TaPt2Ag in I4/mmm; DFT (PBEsol); room-temperature resistivity: 28.1 micro-ohm cm